{"compound": "S substituting for Ti at the coincidence interface of C54 TiSi2(001) with bcc Ta(110)", "system": "most stable site, one solute atom per 1.18 nm², matched at 6:15 surface cells, rotated by 10.7°, Ta strained by 1.6% and 0.2%, with a the shortest axis and c the longest", "method": "r2SCAN", "remark": "an idealized interface, with no sites tried inside the Ta", "shortest S-Ta distance from the solute [Å]": 2.44, "shortest S-Si distance from the solute [Å]": 2.58, "shortest S-Ti distance from the solute [Å]": 2.81, "Bader charge of the S solute [e]": -1.13, "Voronoi volume of the S solute [Å³]": 16.9}